{"compound": "Co2CuAg", "space_group": "Pmm2", "method": "PET-OMat-S (machine-learned potential)", "energy of mixing from CoAg and CoCu in the P-6m2 structure [meV/atom]": 33.47}